DFT results

Al [I4/mmm, no. 139], Ru_Al, with 1.56% ruthenium; DFT-PBEsol; density of electronic states g(E) within roughly 0.4 eV on either side of the Fermi level: 0.385 states/eV per atom